Calculated properties

When Pt substituting for Ag in AgY2Mg (space group Fm-3m) (1 out of 8) is calculated with GGA-PBEsol, the density of states N(E) averaged over approximately EF ± 0.4 eV is 0.974 states/eV per atom. When neutral antisite Si on the Sn sublattice (next to 1 Ge, 1 Si and 2 Sn) in Sn5Ge4Si3 (space group Cm) (36 atoms per supercell) is calculated with GGA-PBEsol, the density of states N(E) averaged over approximately EF ± 0.4 eV is 0.161 states/eV per atom.